| compound | case | functional | remark | mean length of the Al atom's bonds to the host (in the second atomic layer) [Å] | mean length of the Al atom's bonds to the host (in the third atomic layer (under a dimer row)) [Å] | mean length of the Al atom's bonds to the host (in the fourth atomic layer (under a dimer row)) [Å] |
|---|---|---|---|---|---|---|
| clean Si(001)-2×1, strained by −3.0% in its plane | neutral Al atom on Si's site, 2.22 nm² cell | r²SCAN+rVV10 | includes a rearrangement of the surface | 2.46 | 2.62 | 2.44 |